cadmium chromium telluride (CdCr₂Te₄) [Fd3̄m] | HSE06 fit to orders, Monte Carlo | Curie point from an HSE06 fit to magnetic orderings: 142 K
NiF3 [R-3] | HSE06 fit to orders, Monte Carlo | Curie point from an HSE06 fit to magnetic orderings: 40 K